Simulation summary

## ordered CdS0.2Se0.8 (Immm), (100) face, 7.9 Å film
r²SCAN results
surface energy γ: 0.56 J/m²

## CuAg2Mg (I-4m2), (100) face, 7.9 Å film
PET-OMat-S (machine-learned potential) results
surface energy γ: 0.95 J/m²

## VNb2ZrN4 (Imm2), (100) face, 5.9 Å film
PBEsol results
surface energy γ: 2.74 J/m²

## BiCuBaSe3 (P21/m), (010) face, 6.2 Å film
r²SCAN results
surface energy γ: 0.54 J/m²

## InAgNi2 (P-3m1), (10-10) face, 14.6 Å film
HSE06 results
remark: doubtful: it includes the strain energy of another functional's geometry
surface energy γ: 1.14 J/m²

## NiRhMo2 (Pmmm), (110) face, 8.8 Å film
r2SCAN+rVV10 results
surface energy γ: 2.92 J/m²

## WUC2 (Pnma), (001) face, 16.5 Å film
HSE06 results
remark: doubtful: it includes the strain energy of another functional's geometry
surface energy γ: 3.35 J/m²

## CuRu3Ta2Ti2 (R3m), (11-20) face, 6.6 Å film
PBEsol results
surface energy γ: 2.36 J/m²

## ullmannite-type BiIrSe, (001) face, 9.4 Å film
HSE12s+SOC results
remark: doubtful: it includes the strain energy of another functional's geometry
surface energy γ: 0.99 J/m²

## TlK2Cl3 (Immm), (001) face, 13.3 Å film
HSE06 results
surface energy γ: 0.25 J/m²

## TaFeB4 (P6/mmm), (11-20) surface, 7.7 Å film
HSE06 results
remark: doubtful: it includes the strain energy of another functional's geometry
surface energy γ: 2.14 J/m²

## GaZn4Ba5 (P4/mmm), (101) face, 11.7 Å film
MACE-MPA-0 (machine-learned potential) results
surface energy γ: 0.48 J/m²

## Fe11Si (Cmmm), (010) face, 11.8 Å film
HSE06 results
remark: doubtful: it includes the strain energy of another functional's geometry
surface energy γ: 2.31 J/m²

## ordered PbS0.8Te0.2 (Immm), (100) face, 8.5 Å film
vdW-DF3-opt1 results
remark: doubtful: it includes the strain energy of another functional's geometry
surface energy γ: 0.44 J/m²

## Al8Au (I4/mmm), (100) face, 8.5 Å film
WC results
remark: doubtful: it includes the strain energy of another functional's geometry
surface energy γ: 1.12 J/m²

## LaBaNO (R3m), (11-20) face, 5.7 Å film
vdW-DF results
remark: doubtful: it includes the strain energy of another functional's geometry
surface energy γ: 1.30 J/m²

## Sc4FeCo3 (I4/mmm), (100) surface, 8.7 Å film
HISS results
remark: doubtful: it includes the strain energy of another functional's geometry
surface energy γ: -0.10 J/m²

## V4SiSb2 (I4/mcm), (101) face, 4.2 Å film
r²SCAN results
surface energy γ: 1.45 J/m²

## Zn5Pd (Cmmm), (010) face, 17.3 Å film
N12 results
remark: doubtful: it includes the strain energy of another functional's geometry
surface energy γ: 1.23 J/m²

## GaRbP (C2/m), (010) face, 7.9 Å film
HSE06 results
surface energy γ: 0.35 J/m²

## SnAg2S2Se (Cmc21), (100) face, 18.3 Å film
PBEsol results
surface energy γ: 0.19 J/m²

## Al2Rh2Sr (P4/nmm), (100) face, 4.3 Å film
PET-OMat-S (machine-learned potential) results
surface energy γ: 1.00 J/m²

## Al3PtRhRu (Amm2), (010) face, 4.2 Å film
r²SCAN results
surface energy γ: 2.23 J/m²

## WPt3Cu2 (P4/mmm), (110) surface, 5.9 Å film
LDA results
surface energy γ: 2.97 J/m²